ordered In₁.₅Ga₀.₅O₃ (space group #146)
functional: PBE
calculated lowest direct bandgap: 1.283 eV

ZrSe₂, free-standing 2D crystal, on the lattice of VSe2
functional: WC
density of states within about 0.2 eV of the Fermi energy: 0.377 states/eV per atom

ordered Ga₀.₂₅In₀.₇₅N (space group #156)
functional: LAK
calculated lowest direct bandgap: 0.480 eV

ordered Hf₀.₅Zr₀.₅SnO₄ (space group #12)
functional: MACE-MPA-0 (machine-learned potential)
cell volume per atom: 13 Å³/atom

AuNbCSn (space group P3m1), at 0.5 GPa
functional: optB86b-vdW
average Fermi velocity: 3.070 10⁵ m/s

Ti2CO2 (space group I-4m2), +3% uniaxial strain along [100]
functional: PBEsol
c-axis length: 11.53 Å
crystal density: 3.692 g/cm^3
mean nearest-neighbour distance: 1.879 Å
minimum first-shell distance around C: 2.034 Å
longest C–X distance (X = first-shell neighbor): 2.044 Å
strain averaged over the two transverse directions: -1.639 %

GaVC₂ (space group #186)
functional: PET-OMat-S (machine-learned potential)
c44: 33.92 GPa
Poisson's ratio (Voigt–Reuss–Hill average): 0.355
polycrystalline P-wave velocity: 6.714 km s⁻¹
transverse sound velocity v_t of the polycrystalline aggregate: 3.187 km s⁻¹
Debye temperature from elastic constants: 462.9 K

B₂NAs (space group #156)
functional: LDA
density of states within about 0.2 eV of the Fermi energy: 0.048 states/eV per atom

NbMo₂ReS₈ (space group #187)
functional: revPBE
remark: doubtful: it includes the strain energy of another functional's geometry
heat of formation: -0.6 eV per atom

PbSnBi2 (space group P3m1), +0.75% biaxial strain in the (0001) plane
functional: PBE
a-axis lattice constant: 5.099 Å
c-axis length: 6.944 Å
crystal density: 7.901 g/cm^3
mean nearest-neighbour distance: 3.164 Å
minimum first-shell distance around Sn: 3.166 Å
longest Sn–X distance (X = first-shell neighbor): 3.697 Å

ordered Si₂.₅Ge₀.₅N₄ (space group #9)
functional: revPBE+D3(BJ)
calculated lowest direct bandgap: 4.528 eV

GaAlO3 (space group R3c)
functional: MACE-MPA-0 (machine-learned potential)
cell volume per atom: 9 Å³/atom

SiGe₁₁ (space group #156), +0.75% uniaxial strain along [11-20]
functional: PET-OMat-S (machine-learned potential)
strain-induced change in total energy: 0.387 meV atom⁻¹
uniaxial stress (tension positive): 0.745 GPa

Li₂NiCuO₄ (space group #10)
functional: PBEsol
heat of formation: -1.3 eV per atom

rock-salt AgF (space group #225), +0.5% biaxial strain in the (110) plane
functional: PBEsol
remark: doubtful
density of states within about 0.2 eV of the Fermi energy: 0.218 states/eV per atom

RhCoPtAl₃ (space group #99)
functional: PBE
a-axis lattice constant: 2.999 Å
c-axis length: 8.901 Å
crystal density: 9.081 g/cm^3
mean nearest-neighbour distance: 2.555 Å